Computed values

## amorphous InGaZnO4, In atom (with a share of the trapped electrons; neighbours O at 2.07, 2.17 and 2.19 Å; nearest metal Ga at 2.66 Å; 1.62 Å from the defect) at an O vacancy (charge 0; the missing O was bonded to 1 In, 1 Ga and 1 Zn; nearest metals In at 1.6 Å, Ga at 1.7 Å, Zn at 2.2 Å, Zn at 3.0 Å and Ga at 3.6 Å)
LAK ΔSCF on r2SCAN geometries results
remark: not checked against measurements; a learned potential made the glass
In 3d core-level binding energy shift relative to the In average in the defect-free film: 0.18 eV

## bixbyite In2O3 [Ia-3], Zr on In's site, charge +1, on the In site with 6 O at 2.13 to 2.23 Å, atom: In with 6 O at 2.16 to 2.24 Å, 3.4 Å from the defect
HSE06 ΔSCF on r2SCAN geometries results
remark: such values missed their lab check, which had only other elements
In 3d core-level shift relative to the same site in the perfect crystal: 0.45 eV
ΔEB(In 3d) relative to the perfect-crystal In site average: 0.40 eV